First-principles data

BaMgZn2Al (I4mm) by r2SCAN meta-GGA -> unscreened intraband plasma energy 4.78 eV, minimum principal-axis bare plasma energy ħω_p,min 4.46 eV, energy of the lowest-lying plasmon 10.51 eV, −Re(ε)/Im(ε) at a wavelength of 633 nm 0.75, solar absorptance at zero transmittance 35 %, luminous transmittance of a 10 nm thick film 33 %